Simulation summary

With HSE06 hybrid DFT, we obtain for the nitrogen vacancy next to substitutional scandium on the aluminum site in AlN (charge -1, spin 1, about Cs symmetry, nucleus: Al with 4 N at 1.86 to 1.93 Å, 3.05 Å from the atom with the most spin) (remark: the isotropic part lacks core polarization) a ²⁷Al isotropic hyperfine coupling constant of -5.12 MHz and an axial part b of the aluminum-27 hyperfine interaction (A∥ = A_iso + 2b) of 1.29 MHz.